Computed values

[RPBE//r2SCAN+rVV10] α-Al2O3(0001) following HF adsorption on the bare surface to θ = 0.7 nm⁻², surface area of 1.37 nm² per cell: shift of the vacuum level from the unmodified surface (against the potential deep in the slab) = 0.59 eV
[RPBE//r2SCAN+rVV10] F-substituted α-MoO3(010) (initially bare, 0.8 O replaced per nm², 2 F per replaced O), surface area of 1.29 nm² per cell (remark: the slab may be too thin): shift of the vacuum level from the unmodified surface (against the potential deep in the slab) = -0.05 eV
[rev-vdW-DF2//r2SCAN+rVV10] hydroxylated anatase TiO2(001) with 4.7 singly coordinated OH per nm², after adsorbing 0.8 HCl per nm², surface area of 1.28 nm² per cell (remark: a rebuilt layer, which a real surface needn't reach): shift of the vacuum level from the unmodified surface (against the potential deep in the slab) = -0.24 eV
[r2SCAN+rVV10] α-cristobalite SiO2(101) with 4.9 F per nm², after replacing 1.2 O per nm² by 2 F each, 1.63 nm² cell: shift of the vacuum level from the unmodified surface (against the potential deep in the slab) = 0.06 eV